Task: estimate the HISS result for the (110) surface of Y2IrIn in P4/mmm (7.3 Å film).
Answer: work function Φ 3.67 eV

Q: What does DFT (PBEsol) give for the LaFeAl4(001) surface in Pmma, No. 51 (13.8 Å thick)?
A: The work function Φ is 3.14 eV.

Q: What does HSE12s give for the (11-20) surface of BaYPt2P2 in P-3m1 (8.2 Å film)?
A: The work function Φ is 3.79 eV.

Task: estimate the optB88-vdW result for a (100) film of LaPtRhGe2 (about 8 Å thick (on the ordered crystal's own axes), with Ru for the outermost Pt).
Answer: work function Φ 4.00 eV

Task: estimate the hybrid DFT (HSE06) result for the Mo3Ge2Si4(110) surface in I4/mmm, No. 139 (9.1 Å thick).
Answer: work function Φ 4.20 eV

Q: What does SCAN+rVV10 give for the NiCuAl2(110) surface in P4/mmm, No. 123 (4.1 Å thick)?
A: The work function Φ is 4.91 eV.

Q: What does hybrid DFT (HSE06) give for the (11-20) surface of Co2Pd3Ni in P3m1 (3.9 Å film)?
A: The work function Φ is 4.37 eV.

Task: estimate the DFT (r2SCAN) result for the Mn2AuN(11-20) surface in R-3m, No. 166 (4.3 Å thick) (remark: doubtful).
Answer: work function Φ 4.23 eV

Task: estimate the r2SCAN+D3(BJ)-ATM+SOC result for the LaIrRhAs2(100) surface in P4/nmm, No. 129 (4.3 Å thick).
Answer: work function Φ 3.70 eV

Q: What does hybrid DFT (HSE06) give for the Cs2BiF6(111) surface in Fm-3m, No. 225 (5.4 Å thick)?
A: The work function Φ is 5.71 eV.

Task: estimate the DFT (PBEsol) result for a film with its surfaces parallel to the (10-11) planes of Ti3In2 (parent-cubic {411} orientation, thickness of about 8 Å, with replacement of the outermost indium by thallium).
Answer: work function Φ 4.19 eV

Q: What does r2SCAN+rVV10 give for the (100) surface of NbW2 in Cmmm (9.6 Å film)?
A: The work function Φ is 4.31 eV.

Task: estimate the DFT (LDA) result for the VGe2(11-20) surface in P6222, No. 180 (8.7 Å thick).
Answer: work function Φ 4.52 eV

Task: estimate the r2SCAN+rVV10 result for the HfNiGe(110) surface in F-43m, No. 216 (6.1 Å thick).
Answer: work function Φ 4.28 eV

Q: What does DFT (r2SCAN) give for the Ba5Sr4Mg(110) surface in P4/mmm, No. 123 (9.2 Å thick)?
A: The work function Φ is 2.45 eV.

Q: What does DFT (r2SCAN) give for the (100) surface of UPAs in P4/nmm (9.5 Å film)?
A: The work function Φ is 3.94 eV.